First-principles data

Crystal, Symmetry, System, experiment, Method, Remark, Result
anatase TiO2, I41/amd, +1% uniaxial strain along [110], "unstrained TiO2 (anatase, I41/amd): electronic permittivity = 6.25 (single crystal, from square of refractive index), refractive index = 2.554 (at 589 nm)", PBE, -, minimum optical phonon frequency ω_min at the Γ point (imaginary modes negative) 109.7 1/cm; average ε_∞ 6.729; mean long-wavelength refractive index 2.594
Ga4TeSe3, P3m1, -, -, PBE+D3(BJ), -, minimum optical phonon frequency ω_min at the Γ point (imaginary modes negative) 20.07 1/cm
Ag-In compound Ag5In, No. 25, -, -, PET-OMat-S (machine-learned potential), -, minimum optical phonon frequency ω_min at the Γ point (imaginary modes negative) 24.43 1/cm
ordered In0.5Ga1.5O3, No. 146, -, -, PBE, -, minimum optical phonon frequency ω_min at the Γ point (imaginary modes negative) 131.6 1/cm
ordered In0.25Ga0.75Te0.25Se0.75, No. 156, "(0001) in-plane biaxial strain of +1.5%, no out-of-plane cell relaxation", -, r2SCAN+rVV10, -, minimum optical phonon frequency ω_min at the Γ point (imaginary modes negative) 16.70 1/cm
barium aluminum germanide (BaAlGe), No. 187, -, -, MACE-MPA-0 (machine-learned potential), -, minimum optical phonon frequency ω_min at the Γ point (imaginary modes negative) 26.76 1/cm
Ag-Zr compound AgZr2, No. 139, -, -, EAM (force field), doubtful: it relaxed to a cell whose proportions differ from the given one's by over 8%, minimum optical phonon frequency ω_min at the Γ point (imaginary modes negative) 143.3 1/cm
ordered Sn0.5Ge0.5O2, No. 119, -, -, PBE, -, minimum optical phonon frequency ω_min at the Γ point (imaginary modes negative) 128.7 1/cm
TiSiN2O, No. 9, "[001] axis strained by +1%, remaining dimensions unchanged", -, PBEsol, -, minimum optical phonon frequency ω_min at the Γ point (imaginary modes negative) 139.2 1/cm
titanium rhenium silicide (TiReSi), No. 189, -, -, SevenNet-l3i5 (machine-learned potential), -, minimum optical phonon frequency ω_min at the Γ point (imaginary modes negative) 84.38 1/cm
InAlO3, R-3, -, -, PBEsol, -, minimum optical phonon frequency ω_min at the Γ point (imaginary modes negative) 143.2 1/cm; average ε_∞ 4.131; mean long-wavelength refractive index 2.032; linear birefringence (e-ray index minus o-ray index) 0.020
titanium niobium sulfide (TiNbS4), No. 88, -, -, PET-OMat-S (machine-learned potential), -, minimum optical phonon frequency ω_min at the Γ point (imaginary modes negative) -41.09 1/cm
cadmium tin oxide (CdSnO3), No. 155, "(0001) in-plane biaxial strain of +3%, no out-of-plane cell relaxation", -, r2SCAN, -, minimum optical phonon frequency ω_min at the Γ point (imaginary modes negative) 64.85 1/cm
ordered Sc0.25In0.5Al0.25N, No. 111, cell parameters taken from ScGa2AlN4, -, PBE, -, minimum optical phonon frequency ω_min at the Γ point (imaginary modes negative) 95.70 1/cm; average ε_∞ 6.187; mean long-wavelength refractive index 2.487; linear birefringence (e-ray index minus o-ray index) -0.030
YSi2TaO8, No. 119, -, -, MACE-MPA-0 (machine-learned potential), -, minimum optical phonon frequency ω_min at the Γ point (imaginary modes negative) 133.4 1/cm
SrCaAsI, No. 25, -, -, PET-OMat-S (machine-learned potential), -, minimum optical phonon frequency ω_min at the Γ point (imaginary modes negative) 35.17 1/cm
CoPdSi2, P21/m, -, -, MACE-MPA-0 (machine-learned potential), -, minimum optical phonon frequency ω_min at the Γ point (imaginary modes negative) 110.2 1/cm
ordered ZnS0.75Se0.25, No. 156, -, -, PBEsol, -, minimum optical phonon frequency ω_min at the Γ point (imaginary modes negative) 30.30 1/cm; average ε_∞ 6.366; mean long-wavelength refractive index 2.523
SiC, No. 187, -, -, LDA, -, minimum optical phonon frequency ω_min at the Γ point (imaginary modes negative) 70.60 1/cm
cobalt selenide (CoSe), No. 194, at p = 4 GPa, -, PET-OMat-S (machine-learned potential), -, minimum optical phonon frequency ω_min at the Γ point (imaginary modes negative) 99.04 1/cm
indium telluride (InTe), No. 140, -, -, LDA, -, minimum optical phonon frequency ω_min at the Γ point (imaginary modes negative) -39.84 1/cm
aluminum antimonide (AlSb), No. 216, "(001) in-plane biaxial strain of -3.6%, no out-of-plane cell relaxation", -, PBE, -, minimum optical phonon frequency ω_min at the Γ point (imaginary modes negative) 328.8 1/cm
TiZrCN, P4/mmm, -, -, r2SCAN, -, minimum optical phonon frequency ω_min at the Γ point (imaginary modes negative) 227.9 1/cm
GeTiCSn, No. 25, -, -, MACE-MPA-0 (machine-learned potential), doubtful: it relaxed to a cell whose proportions differ from the given one's by over 8%, minimum optical phonon frequency ω_min at the Γ point (imaginary modes negative) 62.43 1/cm
α-PbO2-type SnO2, No. 60, -, -, MACE-MPA-0 (machine-learned potential), -, minimum optical phonon frequency ω_min at the Γ point (imaginary modes negative) 133.3 1/cm
L12 FeAu3, -, -, -, WC, not the ground state, minimum optical phonon frequency ω_min at the Γ point (imaginary modes negative) 91.49 1/cm
In-Cu-Sn compound In3CuSn, No. 8, -, -, PET-OMat-S (machine-learned potential), -, minimum optical phonon frequency ω_min at the Γ point (imaginary modes negative) 11.35 1/cm
ordered Cd0.5Hg0.5Te, No. 156, -, -, PET-OMAD-S (machine-learned potential), -, minimum optical phonon frequency ω_min at the Γ point (imaginary modes negative) 19.35 1/cm
ZrSi2Ge3, No. 119, -, -, PBEsol, -, minimum optical phonon frequency ω_min at the Γ point (imaginary modes negative) -34.77 1/cm
ordered W0.5Mo0.5SSe, No. 156, -, -, SevenNet-l3i5+D3(BJ) (machine-learned potential), -, minimum optical phonon frequency ω_min at the Γ point (imaginary modes negative) 17.58 1/cm
molybdenum selenide (MoSe2), -, "two-dimensional crystal, isotropic in-plane strain of -3%", -, PBEsol, -, minimum optical phonon frequency ω_min at the Γ point (imaginary modes negative) 169.6 1/cm
TiSiC2, No. 156, -1% isotropic strain within the (0001) plane, -, r2SCAN, -, minimum optical phonon frequency ω_min at the Γ point (imaginary modes negative) 60.80 1/cm; average ε_∞ 11.38; mean long-wavelength refractive index 3.373